Simulation summary

pair of neutral Se and Sn atoms in vacuum, CM-frame energies, classical scattering off the repulsive wall of the lowest electronic state found by scalar-relativistic LDA (remark: not checked against measurements) → momentum-transfer cross section (at 100 eV) 4.70 Å², momentum-transfer cross section (at 300 eV) 3.02 Å², momentum-transfer cross section (at 1000 eV) 1.71 Å², momentum-transfer cross section (at 3000 eV) 0.890 Å²
an isolated pair of neutral Mg and Kr atoms, lowest electronic state found, classical scattering by the repulsive part of the potential, by centre-of-mass energy by scalar-relativistic r²SCAN (remark: not checked against measurements) → momentum-transfer cross section (at 100 eV) 3.61 Å², momentum-transfer cross section (at 300 eV) 1.95 Å², momentum-transfer cross section (at 1000 eV) 0.957 Å², momentum-transfer cross section (at 3000 eV) 0.433 Å²
pair of neutral B and Nb atoms in vacuum, CM-frame energies, classical scattering off the repulsive wall of the lowest electronic state found by scalar-relativistic CCSD(T) (remark: not checked against measurements) → momentum-transfer cross section (at 100 eV) 2.36 Å², momentum-transfer cross section (at 300 eV) 1.34 Å², momentum-transfer cross section (at 1000 eV) 0.605 Å², momentum-transfer cross section (at 3000 eV) 0.256 Å²
pair of neutral O and Cs atoms in vacuum, CM-frame energies, classical scattering off the repulsive wall of the lowest electronic state found by scalar-relativistic ωB97M-V (remark: not checked against measurements) → momentum-transfer cross section (at 100 eV) 3.17 Å², momentum-transfer cross section (at 300 eV) 1.94 Å², momentum-transfer cross section (at 1000 eV) 0.935 Å², momentum-transfer cross section (at 3000 eV) 0.428 Å²
pair of neutral Li and I atoms in vacuum, CM-frame energies, classical scattering off the repulsive wall of the lowest electronic state found by scalar-relativistic r²SCAN (remark: not checked against measurements) → momentum-transfer cross section (at 100 eV) 2.35 Å², momentum-transfer cross section (at 300 eV) 1.23 Å², momentum-transfer cross section (at 1000 eV) 0.512 Å², momentum-transfer cross section (at 3000 eV) 0.203 Å²
pair of neutral F and Ta atoms in vacuum, CM-frame energies, classical scattering off the repulsive wall of the lowest electronic state found by scalar-relativistic Hartree-Fock (remark: not checked against measurements) → momentum-transfer cross section (at 100 eV) 2.93 Å², momentum-transfer cross section (at 300 eV) 1.82 Å², momentum-transfer cross section (at 1000 eV) 0.966 Å², momentum-transfer cross section (at 3000 eV) 0.475 Å²
pair of neutral Sr and Lu atoms in vacuum, CM-frame energies, classical scattering off the repulsive wall of the lowest electronic state found by scalar-relativistic CCSD(T) (remark: not checked against measurements; less sure, as one determinant describes the pair poorly) → momentum-transfer cross section (at 100 eV) 5.14 Å², momentum-transfer cross section (at 300 eV) 3.21 Å², momentum-transfer cross section (at 1000 eV) 1.80 Å², momentum-transfer cross section (at 3000 eV) 1.00 Å²
pair of neutral Na and Re atoms in vacuum, CM-frame energies, classical scattering off the repulsive wall of the lowest electronic state found by scalar-relativistic CCSD(T) (remark: not checked against measurements; less sure, as one determinant describes the pair poorly) → momentum-transfer cross section (at 100 eV) 3.63 Å², momentum-transfer cross section (at 300 eV) 2.13 Å², momentum-transfer cross section (at 1000 eV) 1.10 Å², momentum-transfer cross section (at 3000 eV) 0.552 Å²
pair of neutral F and Cd atoms in vacuum, CM-frame energies, classical scattering off the repulsive wall of the lowest electronic state found by scalar-relativistic MP2 (remark: not checked against measurements) → momentum-transfer cross section (at 100 eV) 3.11 Å², momentum-transfer cross section (at 300 eV) 1.83 Å², momentum-transfer cross section (at 1000 eV) 0.918 Å², momentum-transfer cross section (at 3000 eV) 0.426 Å²
pair of neutral V and Os atoms in vacuum, CM-frame energies, classical scattering off the repulsive wall of the lowest electronic state found by scalar-relativistic PBE0 (remark: not checked against measurements) → momentum-transfer cross section (at 100 eV) 3.86 Å², momentum-transfer cross section (at 300 eV) 2.59 Å², momentum-transfer cross section (at 1000 eV) 1.52 Å², momentum-transfer cross section (at 3000 eV) 0.829 Å²
pair of neutral P and Br atoms in vacuum, CM-frame energies, classical scattering off the repulsive wall of the lowest electronic state found by scalar-relativistic r²SCAN (remark: not checked against measurements) → momentum-transfer cross section (at 100 eV) 3.75 Å², momentum-transfer cross section (at 300 eV) 2.14 Å², momentum-transfer cross section (at 1000 eV) 1.05 Å², momentum-transfer cross section (at 3000 eV) 0.491 Å²
pair of neutral K and Ir atoms in vacuum, CM-frame energies, classical scattering off the repulsive wall of the lowest electronic state found by scalar-relativistic MP2 (remark: not checked against measurements; far from CCSD(T), as second order isn't enough) → momentum-transfer cross section (at 100 eV) 4.11 Å², momentum-transfer cross section (at 300 eV) 2.63 Å², momentum-transfer cross section (at 1000 eV) 1.48 Å², momentum-transfer cross section (at 3000 eV) 0.771 Å²
pair of neutral Li and F atoms in vacuum, CM-frame energies, classical scattering off the repulsive wall of the lowest electronic state found by scalar-relativistic ωB97M-V (remark: not checked against measurements) → momentum-transfer cross section (at 100 eV) 0.959 Å², momentum-transfer cross section (at 300 eV) 0.392 Å², momentum-transfer cross section (at 1000 eV) 0.135 Å², momentum-transfer cross section (at 3000 eV) 0.0403 Å²
pair of neutral Se and Sb atoms in vacuum, CM-frame energies, classical scattering off the repulsive wall of the lowest electronic state found by scalar-relativistic Hartree-Fock (remark: not checked against measurements) → momentum-transfer cross section (at 100 eV) 5.00 Å², momentum-transfer cross section (at 300 eV) 3.12 Å², momentum-transfer cross section (at 1000 eV) 1.74 Å², momentum-transfer cross section (at 3000 eV) 0.906 Å²
an isolated pair of neutral Ne and V atoms, lowest electronic state found, classical scattering by the repulsive part of the potential, by centre-of-mass energy by scalar-relativistic PBE0 (remark: not checked against measurements) → momentum-transfer cross section (at 100 eV) 2.56 Å², momentum-transfer cross section (at 300 eV) 1.36 Å², momentum-transfer cross section (at 1000 eV) 0.654 Å², momentum-transfer cross section (at 3000 eV) 0.283 Å²
pair of neutral F and Au atoms in vacuum, CM-frame energies, classical scattering off the repulsive wall of the lowest electronic state found by scalar-relativistic PBE0 (remark: not checked against measurements) → momentum-transfer cross section (at 100 eV) 3.20 Å², momentum-transfer cross section (at 300 eV) 1.98 Å², momentum-transfer cross section (at 1000 eV) 1.04 Å², momentum-transfer cross section (at 3000 eV) 0.510 Å²
an isolated pair of neutral Ga and Cs atoms, lowest electronic state found, classical scattering by the repulsive part of the potential, by centre-of-mass energy by scalar-relativistic PBE0 (remark: not checked against measurements) → momentum-transfer cross section (at 100 eV) 4.94 Å², momentum-transfer cross section (at 300 eV) 3.01 Å², momentum-transfer cross section (at 1000 eV) 1.67 Å², momentum-transfer cross section (at 3000 eV) 0.877 Å²
pair of neutral Sb and Pb atoms in vacuum, CM-frame energies, classical scattering off the repulsive wall of the lowest electronic state found by scalar-relativistic ωB97M-V (remark: not checked against measurements) → momentum-transfer cross section (at 100 eV) 5.98 Å², momentum-transfer cross section (at 300 eV) 3.98 Å², momentum-transfer cross section (at 1000 eV) 2.33 Å², momentum-transfer cross section (at 3000 eV) 1.30 Å²
pair of neutral B and La atoms in vacuum, CM-frame energies, classical scattering off the repulsive wall of the lowest electronic state found by scalar-relativistic MP2 (remark: not checked against measurements) → momentum-transfer cross section (at 100 eV) 2.86 Å², momentum-transfer cross section (at 300 eV) 1.58 Å²
pair of neutral Zn and Tc atoms in vacuum, CM-frame energies, classical scattering off the repulsive wall of the lowest electronic state found by scalar-relativistic PBE0 (remark: not checked against measurements) → momentum-transfer cross section (at 100 eV) 4.13 Å², momentum-transfer cross section (at 300 eV) 2.56 Å², momentum-transfer cross section (at 1000 eV) 1.41 Å², momentum-transfer cross section (at 3000 eV) 0.770 Å²
pair of neutral Al and Sc atoms in vacuum, CM-frame energies, classical scattering off the repulsive wall of the lowest electronic state found by scalar-relativistic CCSD(T) (remark: not checked against measurements) → momentum-transfer cross section (at 100 eV) 3.26 Å², momentum-transfer cross section (at 300 eV) 1.75 Å², momentum-transfer cross section (at 1000 eV) 0.760 Å², momentum-transfer cross section (at 3000 eV) 0.333 Å²
pair of neutral As and In atoms in vacuum, CM-frame energies, classical scattering off the repulsive wall of the lowest electronic state found by scalar-relativistic CCSD(T) (remark: not checked against measurements) → momentum-transfer cross section (at 100 eV) 4.54 Å², momentum-transfer cross section (at 300 eV) 2.94 Å²
an isolated pair of neutral Cd and Xe atoms, lowest electronic state found, classical scattering by the repulsive part of the potential, by centre-of-mass energy by scalar-relativistic ωB97M-V (remark: not checked against measurements) → momentum-transfer cross section (at 100 eV) 5.70 Å², momentum-transfer cross section (at 300 eV) 3.66 Å², momentum-transfer cross section (at 1000 eV) 2.09 Å², momentum-transfer cross section (at 3000 eV) 1.12 Å²
pair of neutral Mg and Os atoms in vacuum, CM-frame energies, classical scattering off the repulsive wall of the lowest electronic state found by scalar-relativistic CCSD(T) (remark: not checked against measurements) → momentum-transfer cross section (at 100 eV) 3.80 Å²
an isolated pair of neutral F and Cl atoms, lowest electronic state found, classical scattering by the repulsive part of the potential, by centre-of-mass energy by scalar-relativistic r²SCAN (remark: not checked against measurements) → momentum-transfer cross section (at 100 eV) 2.07 Å², momentum-transfer cross section (at 300 eV) 1.24 Å², momentum-transfer cross section (at 1000 eV) 0.551 Å², momentum-transfer cross section (at 3000 eV) 0.219 Å²
an isolated pair of neutral P and Tc atoms, lowest electronic state found, classical scattering by the repulsive part of the potential, by centre-of-mass energy by scalar-relativistic PBE0 (remark: not checked against measurements) → momentum-transfer cross section (at 100 eV) 3.69 Å², momentum-transfer cross section (at 300 eV) 2.29 Å², momentum-transfer cross section (at 1000 eV) 1.15 Å², momentum-transfer cross section (at 3000 eV) 0.554 Å²
pair of neutral Se and Lu atoms in vacuum, CM-frame energies, classical scattering off the repulsive wall of the lowest electronic state found by scalar-relativistic MP2 (remark: not checked against measurements; less sure, as one determinant describes the pair poorly) → momentum-transfer cross section (at 100 eV) 4.76 Å², momentum-transfer cross section (at 300 eV) 3.03 Å², momentum-transfer cross section (at 1000 eV) 1.70 Å²
an isolated pair of neutral S and Te atoms, lowest electronic state found, classical scattering by the repulsive part of the potential, by centre-of-mass energy by scalar-relativistic LDA (remark: not checked against measurements; the basis may hold a barely bound electron too tightly) → momentum-transfer cross section (at 3000 eV) 0.642 Å²
pair of neutral S and Y atoms in vacuum, CM-frame energies, classical scattering off the repulsive wall of the lowest electronic state found by scalar-relativistic CCSD(T) (remark: not checked against measurements; less sure, as one determinant describes the pair poorly) → momentum-transfer cross section (at 100 eV) 4.06 Å², momentum-transfer cross section (at 300 eV) 2.41 Å², momentum-transfer cross section (at 1000 eV) 1.15 Å², momentum-transfer cross section (at 3000 eV) 0.550 Å²
pair of neutral He and B atoms in vacuum, CM-frame energies, classical scattering off the repulsive wall of the lowest electronic state found by scalar-relativistic r²SCAN (remark: not checked against measurements) → momentum-transfer cross section (at 100 eV) 0.567 Å², momentum-transfer cross section (at 300 eV) 0.221 Å², momentum-transfer cross section (at 1000 eV) 0.0548 Å²
an isolated pair of neutral Co and Cu atoms, lowest electronic state found, classical scattering by the repulsive part of the potential, by centre-of-mass energy by scalar-relativistic LDA (remark: not checked against measurements) → momentum-transfer cross section (at 100 eV) 3.25 Å², momentum-transfer cross section (at 300 eV) 2.05 Å², momentum-transfer cross section (at 1000 eV) 1.08 Å², momentum-transfer cross section (at 3000 eV) 0.572 Å²
pair of neutral Cs and Ir atoms in vacuum, CM-frame energies, classical scattering off the repulsive wall of the lowest electronic state found by scalar-relativistic CCSD(T) (remark: not checked against measurements) → momentum-transfer cross section (at 100 eV) 5.69 Å², momentum-transfer cross section (at 300 eV) 3.85 Å²